Compound, Symmetry, Method, Bulk modulus K [GPa]
1T-SnSe2, P-3m1, r2SCAN+rVV10, 33
PtCuAl4, P4/mmm, r2SCAN, 121
B6 Co12 Ho1, R-3m, r2SCAN, 218
Ba4 F6 O1, P42/nmc, r2SCAN, 57